1. tetragonal Sn2Cu2Pr in #129, wavelength: 500, thickness: 10: DFT-r2SCAN b* 1, C* (CIE L*C*h) 1, flat-surface solar absorptance 41 %, daylight transmittance at a film thickness of 10 nm 21 %, width of the photon-energy range with indefinite permittivity 0.00 eV, reflectance contrast between polarisations at 500 nm 7 points
2. ZrFe3Ge2 in Pmmn, wavelength: 633, thickness: 10: DFT-r2SCAN b* 3, C* (CIE L*C*h) 3, flat-surface solar absorptance 44 %, daylight transmittance at a film thickness of 10 nm 25 %, width of the photon-energy range with indefinite permittivity 0.00 eV, reflectance contrast between polarisations at 633 nm 2 points
3. trigonal Co2BiO6 in #162, wavelength: 633, thickness: 10: DFT-r2SCAN b* -2, C* (CIE L*C*h) 4, flat-surface solar absorptance 62 %, daylight transmittance at a film thickness of 10 nm 59 %, width of the photon-energy range with indefinite permittivity 0.00 eV, reflectance contrast between polarisations at 633 nm 5 points
4. monoclinic Ga2Sc7Te2 in #12, wavelength: 633, thickness: 10: r2SCAN+rVV10 b* 6, C* (CIE L*C*h) 6, flat-surface solar absorptance 53 %, daylight transmittance at a film thickness of 10 nm 35 %, width of the photon-energy range with indefinite permittivity 0.00 eV, reflectance contrast between polarisations at 633 nm 9 points
5. tetragonal ZnSc4 in #139, wavelength: 633, thickness: 10: DFT-PBEsol b* -2, C* (CIE L*C*h) 2, flat-surface solar absorptance 43 %, daylight transmittance at a film thickness of 10 nm 30 %, width of the photon-energy range with indefinite permittivity 0.00 eV, reflectance contrast between polarisations at 633 nm 8 points
6. MoFe2B4 in Immm, wavelength: 633, thickness: 10: DFT-r2SCAN b* 2, C* (CIE L*C*h) 2, flat-surface solar absorptance 44 %, daylight transmittance at a film thickness of 10 nm 19 %
7. tetragonal NiScBC in #129, wavelength: 633, thickness: 10: DFT-PBEsol b* 0.0, C* (CIE L*C*h) 0.0, flat-surface solar absorptance 47 %, daylight transmittance at a film thickness of 10 nm 24 %, width of the photon-energy range with indefinite permittivity 0.00 eV, reflectance contrast between polarisations at 633 nm 11 points
8. Y2Co2Zn in Immm, wavelength: 555, thickness: 200: DFT-PBEsol b* -1, C* (CIE L*C*h) 2, flat-surface solar absorptance 40 %, daylight transmittance at a film thickness of 200 nm 0.00 %, width of the photon-energy range with indefinite permittivity 0.00 eV, reflectance contrast between polarisations at 555 nm 11 points
9. Ba3Ru2O9 in R-3m, wavelength: 633, thickness: 10: DFT-r2SCAN b* -5, C* (CIE L*C*h) 7, flat-surface solar absorptance 73 %, daylight transmittance at a film thickness of 10 nm 58 %, spectrally averaged (400–700 nm) volume-normalised absorption of a small nanosphere in water 13.1 μm² per μm³, spectrally averaged (700–1350 nm) volume-normalised absorption of a small nanosphere in water 6.7 μm² per μm³
10. orthorhombic SnPtSr in #62, wavelength: 827, thickness: 10: DFT-r2SCAN b* 1, C* (CIE L*C*h) 9, flat-surface solar absorptance 45 %, daylight transmittance at a film thickness of 10 nm 42 %, width of the photon-energy range with indefinite permittivity 0.00 eV, reflectance contrast between polarisations at 827 nm 15 points
11. tetragonal Be2Mo2Ta in #127, wavelength: 633, thickness: 10: DFT-r2SCAN b* 0.0, C* (CIE L*C*h) 0.0, flat-surface solar absorptance 45 %, daylight transmittance at a film thickness of 10 nm 19 %, width of the photon-energy range with indefinite permittivity 0.00 eV, reflectance contrast between polarisations at 633 nm 5 points
12. Sc4ZrN4 in I4/m, wavelength: 555, thickness: 200: DFT-PBEsol b* 2, C* (CIE L*C*h) 20, flat-surface solar absorptance 54 %, daylight transmittance at a film thickness of 200 nm 0.00 %, width of the photon-energy range with indefinite permittivity 0.00 eV, reflectance contrast between polarisations at 555 nm 10 points
13. RbNi4As3 in P4/mmm, wavelength: 633, thickness: 10: DFT-PBEsol b* 18, C* (CIE L*C*h) 18, flat-surface solar absorptance 44 %, daylight transmittance at a film thickness of 10 nm 41 %, width of the photon-energy range with indefinite permittivity 0.56 eV, reflectance contrast between polarisations at 633 nm 13 points
14. trigonal Pt2BiTe3 in #164, wavelength: 633, thickness: 10: r2SCAN+rVV10 b* -1, C* (CIE L*C*h) 1, flat-surface solar absorptance 36 %, daylight transmittance at a film thickness of 10 nm 21 %, width of the photon-energy range with indefinite permittivity 0.00 eV, reflectance contrast between polarisations at 633 nm 3 points
15. rhombohedral VTiC2 in #166, wavelength: 633, thickness: 10: DFT-PBEsol b* -7, C* (CIE L*C*h) 7, flat-surface solar absorptance 48 %, daylight transmittance at a film thickness of 10 nm 20 %, width of the photon-energy range with indefinite permittivity 0.00 eV, reflectance contrast between polarisations at 633 nm 2 points
16. skutterudite Fe4LaAs12, wavelength: 5000, thickness: 10: DFT-r2SCAN b* -4, C* (CIE L*C*h) 4, flat-surface solar absorptance 51 %, daylight transmittance at a film thickness of 10 nm 16 %, width of the photon-energy range with indefinite permittivity 0.00 eV, reflectance contrast between polarisations at 5000 nm 0 points
17. rhombohedral GeAs3Se6 in #146, wavelength: 2070, thickness: 10: DFT-r2SCAN b* -1, C* (CIE L*C*h) 3, flat-surface solar absorptance 66 %, daylight transmittance at a film thickness of 10 nm 41 %, width of the photon-energy range with indefinite permittivity 0.00 eV, reflectance contrast between polarisations at 2070 nm 24 points
18. kotulskite (PdTe): DFT-r2SCAN b* 13, middle principal plasma frequency normalised by the highest 0.76, reflectance contrast between polarisations at 800 nm 14 points
19. orthorhombic CdNi2Sc6 in #71, wavelength: 267, thickness: 10: DFT-r2SCAN b* 2, C* (CIE L*C*h) 3, flat-surface solar absorptance 43 %, daylight transmittance at a film thickness of 10 nm 31 %, width of the photon-energy range with indefinite permittivity 0.00 eV, reflectance contrast between polarisations at 267 nm 3 points
20. rock-salt TaC in Fm-3m, wavelength: 633, thickness: 10: DFT-r2SCAN b* 29, C* (CIE L*C*h) 29, flat-surface solar absorptance 30 %, daylight transmittance at a film thickness of 10 nm 46 %, width of the photon-energy range with indefinite permittivity 0.00 eV, reflectance contrast between polarisations at 633 nm 0 points
21. tetragonal CuBiAg2Se4 in #82, wavelength: 633, thickness: 10: DFT-PBEsol b* 1, C* (CIE L*C*h) 8, flat-surface solar absorptance 65 %, daylight transmittance at a film thickness of 10 nm 47 %, width of the photon-energy range with indefinite permittivity 0.00 eV, reflectance contrast between polarisations at 633 nm 1 points
22. tetragonal Al4PtNi3 in #123, wavelength: 633, thickness: 10: DFT-r2SCAN b* -13, C* (CIE L*C*h) 13, flat-surface solar absorptance 37 %, daylight transmittance at a film thickness of 10 nm 41 %, width of the photon-energy range with indefinite permittivity 0.00 eV, reflectance contrast between polarisations at 633 nm 5 points
23. tetragonal MoTi4Te4 in #87, wavelength: 633, thickness: 10: DFT-PBEsol b* 3, C* (CIE L*C*h) 5, flat-surface solar absorptance 48 %, daylight transmittance at a film thickness of 10 nm 30 %, width of the photon-energy range with indefinite permittivity 0.00 eV, reflectance contrast between polarisations at 633 nm 6 points
24. hexagonal Ga4Zr5 in #193, wavelength: 1550, thickness: 10: DFT-PBEsol b* 4, C* (CIE L*C*h) 5, flat-surface solar absorptance 44 %, daylight transmittance at a film thickness of 10 nm 27 %, width of the photon-energy range with indefinite permittivity 0.00 eV, reflectance contrast between polarisations at 1550 nm 18 points